First-principles data

amorphous form of In₂O₃, O atom (bonded to 4 In; 3.67 Å from the defect) at an O vacancy (charge +2; the missing O was bonded to 3 In; nearest metals In at 2.5 Å, In at 2.7 Å, In at 2.8 Å, In at 2.9 Å and In at 3.6 Å) by HSE06 on r2SCAN geometries (remark: such values missed their lab check; a learned potential made the glass) → ¹⁷O C_Q 1.63 MHz
the gas-phase dissociative ionization e⁻ + GaBr2I → GaBrI⁺ + Br + 2 e⁻ by r2SCAN-D4//ωB97X-D3(BJ) (remark: not checked against measurements) → 0 K thermochemical limit for the reaction 11.14 eV
single Cu adatom on the Al(110) surface by transition-state theory on RPBE with r2SCAN+rVV10's prefactor (remark: the same calculation in r2SCAN+rVV10 missed its lab check on barriers; the adatom is metastable, as it's lower once it enters or rearranges the surface; the prefactor is assumed, and may be tenfold off) → single-path rate of place exchange between adatom and surface atom at 25 °C 110000 s⁻¹, single-path rate of place exchange between adatom and surface atom at 100 °C 3.5e+06 s⁻¹, single-path rate of place exchange between adatom and surface atom at 250 °C 1.9e+08 s⁻¹, single-path rate of place exchange between adatom and surface atom at 400 °C 1.7e+09 s⁻¹
polar o-ZrO₂ with 6.25% of the cations replaced by Ti, (111) film at +2% biaxial strain, one quasi-random Zr30Ti2O64 cell, single domain, axis 1 the long one and 3 along the polarization as counted from fluorite by r2SCAN meta-GGA (remark: not checked against measurements) → clamped-film piezoelectric coefficient d33,f along the film normal -0.42 pm/V